DFT results

- plutonium(III) phosphate monazite: r2SCAN Pu RMS displacement per axis at 0 K 0.028 Å, P RMS displacement per axis at 0 K 0.039 Å, O RMS displacement per axis at 0 K 0.058 Å
- AgFe2GaTe4 (I-42m): r2SCAN+rVV10 Ag RMS displacement per axis at 0 K 0.051 Å, Fe RMS displacement per axis at 0 K 0.051 Å, Ga RMS displacement per axis at 0 K 0.047 Å, Te RMS displacement per axis at 0 K 0.042 Å
- Cs$_2$KVF$_6$ (R-3m, No. 166): r2SCAN+U Cs RMS displacement per axis at 0 K 0.047 Å, K RMS displacement per axis at 0 K 0.055 Å, V RMS displacement per axis at 0 K 0.042 Å, F RMS displacement per axis at 0 K 0.074 Å
- Ag$_3$(SeO$_4$)F (P-43m, No. 215): r2SCAN Ag RMS displacement per axis at 0 K 0.058 Å, Se RMS displacement per axis at 0 K 0.044 Å, O RMS displacement per axis at 0 K 0.074 Å, F RMS displacement per axis at 0 K 0.078 Å
- Mg2CoNb2O8 (C2/c): r2SCAN+U Mg RMS displacement per axis at 0 K 0.050 Å, Co RMS displacement per axis at 0 K 0.041 Å, Nb RMS displacement per axis at 0 K 0.033 Å, O RMS displacement per axis at 0 K 0.055 Å
- Sc3BO6 (Cmc21): r2SCAN Sc RMS displacement per axis at 0 K 0.040 Å, B RMS displacement per axis at 0 K 0.050 Å, O RMS displacement per axis at 0 K 0.052 Å
- CoGa2O4 (Imma): r2SCAN+U Co RMS displacement per axis at 0 K 0.038 Å, Ga RMS displacement per axis at 0 K 0.035 Å, O RMS displacement per axis at 0 K 0.051 Å
- Hf$_3$Pd$_4$Bi$_2$Sb$_2$ (I-42m, No. 121): r2SCAN Hf RMS displacement per axis at 0 K 0.031 Å, Pd RMS displacement per axis at 0 K 0.036 Å, Bi RMS displacement per axis at 0 K 0.031 Å, Sb RMS displacement per axis at 0 K 0.034 Å
- FeSbSe (P2$_1$/c, No. 14): r2SCAN Fe RMS displacement per axis at 0 K 0.036 Å, Sb RMS displacement per axis at 0 K 0.033 Å, Se RMS displacement per axis at 0 K 0.035 Å
- CaCu5-type NdPt$_5$: r2SCAN Nd RMS displacement per axis at 0 K 0.041 Å, Pt RMS displacement per axis at 0 K 0.031 Å
- alpha-gallium oxyhydroxide: r2SCAN Ga RMS displacement per axis at 0 K 0.036 Å, O RMS displacement per axis at 0 K 0.052 Å, H RMS displacement per axis at 0 K 0.119 Å
- ordered Hg$_{0.5}$Zn$_{0.5}$Se (Pna2$_1$, No. 33): r2SCAN+rVV10 Hg RMS displacement per axis at 0 K 0.047 Å, Zn RMS displacement per axis at 0 K 0.050 Å, Se RMS displacement per axis at 0 K 0.044 Å